DFT results

Q: What does r²SCAN give for ferroelectric LiNbO3 [R3c]?
A: The E_coh is 6.09 eV atom⁻¹.

Q: What does r²SCAN give for γ′-Fe₄N [Pm3̄m]?
A: The E_coh is 4.75 eV atom⁻¹.

Task: estimate the r²SCAN result for Sr₂SnS₃F₂ [Pnma].
Answer: E_coh 4.59 eV atom⁻¹

Measurements on KNO3 (Pnma) find a cohesive energy of 1804.1 kJ/mol (enthalpy of atomisation at 298 K).
Task: estimate the r²SCAN+rVV10 result for α-KNO3 [Pnma].
Answer: E_coh 3.96 eV atom⁻¹

Task: estimate the r²SCAN+rVV10 result for Ba3V2O8 [R-3m].
Answer: E_coh 6.22 eV atom⁻¹

Task: estimate the AFQMC result for α-Li₃N (at the r2SCAN geometry).
Answer: E_coh 2.88 eV atom⁻¹

Q: What does r²SCAN+rVV10 give for GdMnO₃ [Pnma]?
A: The E_coh is 6.30 eV atom⁻¹.

Q: What does r²SCAN+rVV10 give for CrC₆O₆ [Pnma]?
A: The E_coh is 5.93 eV atom⁻¹.

Q: What does AFQMC give for SrO2 [I4/mmm] (on the r2SCAN structure)?
A: The E_coh is 4.50 eV atom⁻¹.

Experimentally, B4C (R-3m) has a cohesive energy of 6.26 eV per atom.
Q: What does diffusion Monte Carlo give for rhombohedral B₄C (at the r2SCAN geometry)?
A: The E_coh is 6.39 eV atom⁻¹.

Q: What does r²SCAN give for BaY₂ZnO₅ [Pnma]?
A: The E_coh is 6.05 eV atom⁻¹.

Experiment gives BeBr2 (Ibam) a cohesive energy of 220.1 kcal/mol.
Task: estimate the r²SCAN result for alpha-BeBr₂.
Answer: E_coh 3.31 eV atom⁻¹